DFT results

## intermetallic Fe2CoIr6 (P-31m, trigonal)
HISS results
N(E) within ~0.4 eV of E_F: 0.482 states/eV per atom
near-E_F spin polarization: 7.69 %
maximum zone-centre phonon frequency ω_max of the modelled cell: 308.4 1/cm
largest local magnetic moment (spin contribution): 3.648 μB

## intermetallic W3Cr5 (P4/mmm, tetragonal)
r2SCAN results
a: 2.975 Å
lattice parameter c: 11.87 Å
density: 12.83 g/cm³
mean nearest-neighbor separation: 2.555 Å

## Ta4NbCN4 (P3m1)
rSCAN results
N(E) within ~0.2 eV of E_F: 0.271 states/eV per atom

## tungsten chromium nitride (WCrN) (P4/nmm, tetragonal)
r2SCAN results
heat of formation: -0.15 eV/atom

## LiY2AuO2Te2 (P-4m2), +2.4% uniaxial strain along [100]
SCAN results
mean atomic volume: 19.7 Å³ per atom

## magnesium aluminate spinel, -3% biaxial strain in the (110) plane
PBEsol results
wavenumber of the lowest-lying optical phonon at the Brillouin zone centre (negative if imaginary): 244.0 1/cm
mean phonon thermal conductivity κ_ph at a temperature of 300 K: 40.90 W m-1 K-1
isotopically pure lattice thermal conductivity κ_pure at room temperature, averaged over x, y and z: 41.44 W m-1 K-1
measured: unstrained MgAl2O4 (spinel, Fd-3m): thermal conductivity = 14.6 W/(m K) (300 K)

## magnesium rhodium carbide (Mg2Rh6C) (Fm-3m, cubic)
PET-MAD-S 1.6 (machine-learned potential) results
mean atomic volume: 13.5 Å³ per atom

## intermetallic SrCo2In2 (I4/mmm, tetragonal)
r2SCAN-L results
N(E) within ~0.2 eV of E_F: 0.482 states/eV per atom

## InSiTe3 (P-31m, trigonal), +1.6% biaxial strain in the (0001) plane
MACE-MPA-0+D3(BJ) (machine-learned potential) results
strain energy: 4.411 meV per atom
mean in-plane stress σ_∥ (positive = tensile): 1.395 GPa

## RbH2I (Pmmn, orthorhombic)
HISS results
calculated min. direct gap: 5.658 eV

## radium cadmium antimonide (RaCd2Sb2) (P-3m1, trigonal), at 2 GPa
PBEsol results
remark: without LO-TO splitting
highest phonon wavenumber at q = 0 (without LO–TO splitting): 148 1/cm

## 21R-silicon carbide, +3.6% uniaxial strain along [1-100]
r2SCAN+rVV10 results
calculated min. direct gap: 3.208 eV
measured: unstrained SiC (3C, F-43m): smallest direct gap = 6.0 eV (298 K)

## La2PdZnAs2O2 (P-4m2, tetragonal), +0.8% uniaxial strain along [100]
PBEsol+DMFT results
largest long-lived d-shell local moment in the paramagnetic state: 0.057 μB
max. d-shell μ_inst: 0.769 μB
quasiparticle mass enhancement: 1.022

## LiICl2 (P6_3/mmc, hexagonal)
r2SCAN results
direction-averaged hole mass m_h (harmonic mean): 0.947 m₀

## Na5LiCl3Br3 (P1, triclinic)
PBEsol results
static dielectric constant: 4.1

## barium strontium iron nitride (BaSrFe2N6) (Fm-3m, cubic)
WC results
remark: doubtful: it includes the strain energy of another functional's geometry
heat of formation: 0.34 eV/atom

## sodium silver thallium bromide (Na2AgTlBr6) (R3, rhombohedral)
HISS results
mean atomic volume: 29.7 Å³ per atom

## AgCuGa2S2Te2 (C2, monoclinic)
optPBE-vdW results
mean atomic volume: 25.3 Å³ per atom

## NaKInGaF6 (F-43m, cubic), +1.5% shear strain between [001] and [110]
rVV10 results
calculated min. direct gap: 4.075 eV

## In3Al2As2NP2 (Cm, monoclinic)
HSE06 results
mean atomic volume: 21.8 Å³ per atom

## intermetallic TaPt (P4/nmm, tetragonal), +1.5% biaxial strain in the (100) plane
r2SCAN results
wavenumber of the lowest-lying optical phonon at the Brillouin zone centre (negative if imaginary): 108.3 1/cm

## W2V2CN3 (Cmmm, orthorhombic), on the lattice of Ti2V2CN3
LDA results
N(E) within ~0.2 eV of E_F: 0.638 states/eV per atom

## WO3 (Pm-3m), +6.75% shear strain between [001] and [110]
PBEsol results
wavenumber of the lowest-lying optical phonon at the Brillouin zone centre (negative if imaginary): -274.6 1/cm

## Sr2SCl2 (R-3m, rhombohedral)
rev-vdW-DF2 results
electron effective mass m*: 0.72 m₀

## intermetallic Zr2RuRh (Fm-3m, cubic)
PBEsol results
elastic constant C44: 57.90 GPa
direction-averaged ω_p: 5.132 eV
product of resistivity and electron mean free path, averaged over directions: 9.319 10⁻¹⁶ Ω m²
polycrystalline Poisson's ratio ν (Hill average): 0.393
longitudinal sound speed in the polycrystalline material: 5.126 km/s
speed of sound (shear waves, polycrystal): 2.155 km/s

## intermetallic Mg2HgPb (Fm-3m, cubic)
BLYP results
remark: without LO-TO splitting
highest phonon wavenumber at q = 0 (without LO–TO splitting): 145 1/cm

## Cd3Zn2S4Te (R3m)
PET-OMat-S+D3(BJ) (machine-learned potential) results
wavenumber of the lowest-lying optical phonon at the Brillouin zone centre (negative if imaginary): 24.63 1/cm

## intermetallic AgSn2 (Fm-3m, cubic), -1.6% biaxial strain in the (111) plane
vdW-DF results
remark: without LO-TO splitting
highest phonon wavenumber at q = 0 (without LO–TO splitting): 111 1/cm

## Zn3PI3 (Pm, monoclinic), -1.2% uniaxial strain along [100]
r2SCAN results
a: 6.832 Å
b-axis lattice constant: 4.145 Å
lattice parameter c: 7.366 Å
density: 4.838 g/cm³
mean nearest-neighbor separation: 2.468 Å
d_min(Zn–first shell): 2.292 Å
measured: unstrained Zn3PI3 (disordered defect zincblende, F-43m): density = 4.87 g/cm³

## CrNb2CN2 (Immm, orthorhombic), +3% biaxial strain in the (010) plane
LDA (VWN) results
magnetic moment: 0.00 μB/atom

## cesium rubidium chloride (CsRb2Cl3) (P-3m1, trigonal)
N12 results
static dielectric constant: 6.0

## intermetallic Cu2Ag (Fd-3m, cubic)
LDA results
remark: without LO-TO splitting
highest phonon wavenumber at q = 0 (without LO–TO splitting): 370 1/cm